DFT results

Ba<sub>2</sub>SrLu<sub>4</sub>O<sub>9</sub> (space group No. 146) | mBEEF | electron effective mass: 0.47 m_e
KTlPbI<sub>4</sub> (space group No. 8) | r2SCAN meta-GGA | electron effective mass: 0.43 m_e
As<sub>4</sub>O<sub>2</sub>SeS<sub>3</sub> (space group No. 1) | r²SCAN+D4 | electron effective mass: 0.34 m_e
YSc<sub>3</sub>Al<sub>2</sub>N<sub>6</sub> (space group No. 10) | r²SCAN+SOC | electron effective mass: 0.28 m_e
KCsMg<sub>2</sub>As<sub>2</sub> (space group No. 99) | r2SCAN meta-GGA | electron effective mass: 0.18 m_e
NaAgLiRhH<sub>6</sub> (space group No. 156) | OFR2 | electron effective mass: 0.56 m_e
Cd<sub>2</sub>Pb<sub>2</sub>SSe<sub>2</sub>Te (space group No. 38) | PBEsol+D3 | electron effective mass: 0.59 m_e
Pb<sub>4</sub>Hg<sub>2</sub>Se<sub>2</sub>TeS<sub>3</sub> (space group No. 5) | WC | electron effective mass: 0.27 m_e